DFT results

transition-state theory on HSE06-D3(BJ)//r²SCAN+rVV10 predicts that the reaction O-H* + HfCl4 → O-HfCl3* + HCl at a full inhibitor layer of HCOOH (bound by HCOOH + OH* → CHO2* + H2O; 4.1 per nm²), less one molecule per cell, on amorphous SiO2 with 4.1 OH per nm² (1.45 nm² cell, gas at 10 Pa) (remark: not checked against measurements; one patch of a glass that a learned potential made; the slab has a lower form; with estimated vibrations) has an Arrhenius activation energy at 250 °C, relative to the adsorbed state of 0.69 eV, a log10 of the rate constant from the adsorbed state in s⁻¹ at 250 °C of 6.5, a log10 of the reverse rate constant in s⁻¹ at 250 °C of 9.9, an E_a for desorption of the gaseous product (Arrhenius, 250 °C) of 0.30 eV, a log10(k_des/s⁻¹) of the gaseous product at 250 °C of 12.7 and a base-10 logarithm of the reactive sticking coefficient, 250 °C of -1.0.